[the RPA on formation and cohesion (on PBEsol's orbitals)] cubic ScIr₂Al (Fm3̄m): formation energy in the random phase approximation = -1.04 eV atom⁻¹